First-principles data

ωB97M-V//r2SCAN+rVV10 predicts that H2 adsorbed on bare monoclinic HfO2(001) (coverage 0.95 per nm², intact) (remark: the surface is metastable, as it has a lower form) has an E_slab+ads − E_slab − E_ads,free of -0.27 eV.